MgPt2Zn2 [P4/mbm] by r²SCAN → field gradient Vzz (Pt) -26.2 ×10²¹ V/m², field gradient's asymmetry (Pt) 0.32
cubic Sm<sub>3</sub>Ga [Pm-3m] by r²SCAN → energy above hull 87 meV/atom
orthorhombic IrPtGe<sub>2</sub> [Pmn2<sub>1</sub>], Mössbauer signal from 193Ir nuclei by r²SCAN → quadrupole splitting (Ir) 1.74 mm/s, field gradient Vzz (Ir) 11.1 ×10²¹ V/m², field gradient's asymmetry (Ir) 0.34
rhombohedral BaEu<sub>2</sub>(PO<sub>4</sub>)<sub>2</sub> [R-3m] by r2SCAN + SOC → magnetic anisotropy constant -0.56 MJ/m³, magnetic anisotropy energy -0.30 meV per magnetic atom
I4mm Pb2ZrTiO6(110) [perovskite (100)] on P-4m2 Ga2AsP(100) [zincblende (110)] by r2SCAN+rVV10 with HSE06 band edges (remark: this method missed its lab check) → conduction offset (film less substrate) -0.93 eV
tetragonal Ag<sub>2</sub>AuSiSe<sub>4</sub> [I-42m], Mössbauer signal from 197Au nuclei by r2SCAN+rVV10 → quadrupole splitting (Au) 1.22 mm/s, field gradient Vzz (Au) 11.5 ×10²¹ V/m², field gradient's asymmetry (Au) 0.00
tetragonal FeCo<sub>2</sub>Ir [P4/mmm], Mössbauer signal from 193Ir nuclei by r²SCAN → quadrupole splitting (Ir) -0.08 mm/s, field gradient Vzz (Ir) -0.54 ×10²¹ V/m², field gradient's asymmetry (Ir) 0.00
Fe4Al13 [C2/m] by r²SCAN → mean Bader charge (Fe) -4.10 e
triclinic C<sub>6</sub>H<sub>12</sub>FeN<sub>8</sub>O<sub>8</sub> [P-1] by r2SCAN+rVV10 and r2SCAN → hole polaron mass 9.7 m_e
tetragonal Y<sub>5</sub>Al<sub>2</sub>Sn [I4/mcm] by r²SCAN → electrons outside the atoms per formula unit 0.12
trigonal KIrBeH<sub>6</sub> [P312], Mössbauer signal from 193Ir nuclei by r²SCAN → quadrupole splitting (Ir) 2.26 mm/s, field gradient Vzz (Ir) 14.7 ×10²¹ V/m², field gradient's asymmetry (Ir) 0.00
orthorhombic BaSrGe [Pnma], p-type conduction by HSE06 + SOC → highest power factor over relaxation time (with a coefficient of at least 100 microvolt per K, 900 K) 17 ×10¹⁰ W/(m K² s)
α-GeTe [R3m] by rev-vdW-DF2 → elastic constant C33 41.0 GPa, elastic constant C44 30.6 GPa, elastic constant C66 37.0 GPa
tetragonal BaMgIr [P4/nmm] by r²SCAN → field gradient Vzz (Ir) -7.14 ×10²¹ V/m²
rhombohedral TlMg(SO<sub>4</sub>)<sub>2</sub> [R-3] by r2SCAN shifted to the HSE06 gap → direct absorption at 589 nm 16 per μm
orthorhombic SrPt<sub>2</sub>Zn<sub>5</sub> [Immm] by r²SCAN → field gradient Vzz (Pt) 8.70 ×10²¹ V/m², field gradient's asymmetry (Pt) 0.87
orthorhombic Ag<sub>2</sub>CdGeTe<sub>2</sub>Se<sub>2</sub> [Fmm2] by GW (G₀W₀@HSE06) → calculated least direct gap 0.80 eV
monoclinic Cu<sub>2</sub>ZrSeS<sub>2</sub> [C2/m] by r2SCAN + SOC (remark: The undoped crystal's own electrons and holes change the coefficient by 10 μV/K or more up to 10¹⁸ per cm³ at 600 K and up to 10¹⁹ at 900 K, and the second set's often at heavier doping and lower temperature too. Those values hang on the gap, and on giving electrons and holes the same relaxation time. r2SCAN usually makes a gap too narrow. HSE06 gives these bands a gap of 1.23 eV) → undoped conductivity over relaxation time (third, 300 K) 1.6e-06 ×10¹⁸ per Ω m s
InAl3Te4 [P63mc], holes by r2SCAN + SOC (remark: The undoped crystal's own electrons and holes change the coefficient by 10 μV/K or more up to 10¹⁸ per cm³ at 900 K, and the second set's often at heavier doping and lower temperature too. Those values hang on the gap, and on giving electrons and holes the same relaxation time. r2SCAN usually makes a gap too narrow. HSE06 gives these bands a gap of 1.27 eV) → Seebeck coefficient at 300 K (doping 1e+21 per cm³) 9 μV/K
Ca2La3Mg2 [Cmmm] by r²SCAN → resistivity times mean free path along worst axis 39.5 ×10⁻¹⁶ Ω m²
orthorhombic FeIr<sub>3</sub> [Imm2] by r2SCAN + SOC → orbital moments (spins along b, Fe) 0.106 μB, orbital moments (spins along c, Fe) 0.091 μB
La4ZnN2 [Cmcm] by r²SCAN → field gradient Vzz (Zn) 3.57 ×10²¹ V/m², field gradient's asymmetry (Zn) 0.99, quadrupole coupling size (Zn) 10.5 MHz, highest NQR line (Zn) 2.79 MHz
monoclinic K<sub>2</sub>IrTe<sub>3</sub>O<sub>12</sub> [C2/m] by r²SCAN → quadrupole coupling size (Ir) 445 MHz, highest NQR line (Ir) 244 MHz
tetragonal Hf<sub>3</sub>MnIr<sub>2</sub> [P4/mmm] by r²SCAN → field gradient Vzz (Ir) -13.2 ×10²¹ V/m², field gradient's asymmetry (Ir) 0.00